Computed values

hexagonal Mo-Ir-Co compound MoIr3Co2 (P-6m2, no. 187) by PET-OMat-S (machine-learned potential) => bulk modulus 247 GPa
monoclinic lanthanum tantalum niobium oxide (La2TaNbO8) (C2, no. 5) by SevenNet-l3i5 (machine-learned potential) => lowest optical phonon at the zone centre (negative if imaginary) 95.47 cm⁻¹
orthorhombic sodium tin iodide (Na2SnI4) (Cmmm, no. 65) by SCAN+rVV10 => calculated smallest direct gap 2.736 eV
Cs2CaMn2Te4 (C2/m) by r2SCAN meta-GGA (remark: not the ground state) => mean distance from the Mn site to its 4 nearest neighbours 2.783 Å
trigonal RhV2S4Se2 (P3m1, no. 156) by rMS-RPBEl => density of states within about 0.2 eV of the Fermi level 0.395 states/eV per atom, spin polarisation near the Fermi level -41.60 %, largest spin moment on one atom 0.965 μB
alpha-nickel molybdate, biaxially strained by +0.8% in the (100) plane by PBEsol+DMFT => largest lasting moment of a d shell in the paramagnet 1.847 μB, largest instantaneous moment of a d shell 1.896 μB
β-oxygen (R-3m, no. 166) by HSE12 => hole mass (harmonic mean over directions) 4.080 m_e, largest spin moment on one atom 0.660 μB
monoclinic Fe-Co-Mn compound Fe3CoMn2 (C2/m, no. 12), biaxially strained by -0.8% in the (001) plane by HSE06 hybrid DFT (remark: doubtful: the run may have ended in a false, metastable or unconverged electronic or spin state) => density of states within about 0.2 eV of the Fermi level 0.435 states/eV per atom, spin polarisation near the Fermi level -23.23 %, largest spin moment on one atom 2.850 μB